DFT results

Calculations on a C atom (bonded to H and 2 C, and to 2 W of the surface) of intact adsorbed Ru(EtCp)2 on bare W(110) (coverage 0.88 per nm²) with RPBE ΔSCF on r²SCAN+rVV10 geometries (remark: not checked against measurements; partly dissociated, with a bond stretched by over 18%) yield an EB(C 1s) + Φ(adsorbate-free surface) − EB(C 1s of C bonded to H, 2 C and Ru in gaseous Ru(EtCp)2, heavy neighbors at 1.43, 1.43 and 2.18 Å) of -0.63 eV.
With HSE06 ΔSCF on r²SCAN+rVV10 geometries, we obtain for a C atom (in C8H24N4Ta; bonded to 3 H and N; one of 8 alike) of the adsorbed product of the step O-H* + Ta(NMe2)5 → O-Ta(NMe2)4* + HNMe2 on hydroxylated (001) surface of monoclinic HfO2 with 7.6 bridging OH groups per nm² (coverage = 0.95/nm2) (remark: not checked against measurements; the product may have lower forms) a core-level C 1s binding-energy shift relative to C bonded to 3 H and N in gaseous Ta(NMe2)5 of -0.17 eV.
With HSE06 ΔSCF on r²SCAN+rVV10 geometries, we obtain for a C atom (in a molecule with no bond to the surface; bonded to 3 H and N; one of 8 alike) of intact adsorbed Zr(NMe2)4 on α-cristobalite SiO2 (101) with a trimethylsiloxy grafting density of 2.4 nm⁻² and a surface OH density of 2.4 nm⁻² (coverage = 0.61/nm2) (remark: not checked against measurements; one of several forms of this termination) a C 1s core-level binding-energy shift relative to C bonded to 3 H and N in gaseous Zr(NMe2)4, averaged over 8 such atoms of -0.80 eV.
Calculations on a C atom (in a molecule with no bond to the surface; bonded to 3 H and C) of intact adsorbed Pt(MeCp)Me3 on a-Al2O3 with OH coverage of 7.2 nm⁻² (coverage = 0.90/nm2) with HSE06 ΔSCF on r²SCAN+rVV10 geometries (remark: not checked against measurements; one small patch, and a learned potential made the glass; the surface is metastable, as it has a lower form) yield a core-level C 1s binding-energy shift (relative to C bonded to 3 H and C in gaseous Pt(MeCp)Me3) of -1.18 eV.
Calculations on a C atom (bonded to H, 2 C and Hf; one of 5 alike) of intact adsorbed HfCp(NMe2)3 on pristine palladium (111) substrate (coverage = 0.95/nm2) with RPBE ΔSCF on r²SCAN+rVV10 geometries (remark: not checked against measurements; the hole is probably overscreened in this small cell; a charge-transfer final state, so the main line may lie higher) yield a core-level C 1s binding-energy shift (relative to C bonded to H, 2 C and Hf in gaseous HfCp(NMe2)3, after adding the adsorbate-free surface's work function) of 0.29 eV.
With PBEsol ΔSCF on r²SCAN+rVV10 geometries, we obtain for a C atom (bonded to H, N and C, and to Zr of the surface) of intact adsorbed pyrrole on hydroxylated (-111) surface of monoclinic ZrO2 with 4.5 bridging OH groups per nm² (coverage = 0.75/nm2) (remark: not checked against measurements) a core-level C 1s binding-energy shift (relative to C bonded to H, N and C in gaseous pyrrole) of -1.04 eV.
With r²SCAN ΔSCF, we obtain for a nearest-neighbor B_C–Be_C pair in cubic carbon (C) (Fd-3m) (charge -1, atom: C with 3 C at 1.50 to 1.54 Å and 1 Be at 1.60 Å, 1.6 Å from the defect) (remark: such values missed their lab check; one k-point can split like atoms by about 0.3 eV) a change in carbon 1s binding energy from its perfect-crystal value of -2.95 eV, a C 1s BE shift due to initial-state effects, relative to the perfect lattice of -2.93 eV and a screening contribution to the C 1s binding-energy shift with respect to the pristine crystal of -0.02 eV.
With RPBE ΔSCF on r²SCAN+rVV10 geometries, we obtain for a C atom (bonded to 2 H, N and C; one of 4 alike) of intact adsorbed SiH2(NEt2)2 on H-covered Ru(0001) (θ = 1 ML, fcc sites) (coverage = 0.63/nm2) (remark: not checked against measurements; at best metastable, as a reacted form is lower) a core-level C 1s binding-energy shift (relative to C bonded to 2 H, N and C in gaseous SiH2(NEt2)2, after adding the adsorbate-free surface's work function) of -0.77 eV.
With HSE06 ΔSCF on r²SCAN+rVV10 geometries, we obtain for a C atom (bonded to 3 H and N; C-N 1.47 Å; one of 2 alike) of intact adsorbed ZrCp(NMe2)3 on dimerized Si(100) (2×1) with a monolayer of F, one on each dimer atom (coverage = 0.85/nm2) (remark: not checked against measurements; at best metastable, as a reacted form is lower) a shift in C 1s binding energy from that of C bonded to 3 H and N in tris(dimethylamido)cyclopentadienylzirconium vapour of 0.58 eV.
With PBEsol ΔSCF on r²SCAN geometries, we obtain for an Ir_i center in 4H-silicon carbide (4H polytype, charge -1, atom: C with 3 Si at 1.76 to 1.88 Å and 1 Ir at 2.08 Å, 2.1 Å from the defect) (remark: such values missed their lab check) a C 1s core-level shift relative to the same site in the perfect crystal of -1.12 eV and a C 1s BE shift referenced to the mean over C sites in the pristine host of -1.15 eV.
With RPBE ΔSCF on r²SCAN+rVV10 geometries, we obtain for a C atom (bonded to 3 H and N; C-N 1.45 Å) of intact adsorbed AlH3(NMe3) on p(2×2)-O/Ir(111) (0.25 ML, fcc hollow) (coverage = 0.98/nm2) (remark: not checked against measurements; at best metastable, as a reacted form is lower) a core-level C 1s binding-energy shift (relative to C bonded to 3 H and N in gaseous AlH3(NMe3), after adding the adsorbate-free surface's work function) of -2.20 eV.
With HSE06 ΔSCF on r²SCAN+rVV10 geometries, we obtain for a C atom (in C2H6N; bonded to 3 H and N; one of 2 alike) of the adsorbed product of the step Hf(NMe2)4 → Hf(NMe2)3* + NMe2* on clean β-Ga2O3(010) surface (coverage = 0.73/nm2) (remark: not checked against measurements; the surface is metastable, as it has a lower form; the product may have lower forms) a C 1s CLS referenced to C bonded to 3 H and N in free Hf(NMe2)4, average of 8 like atoms of 0.30 eV.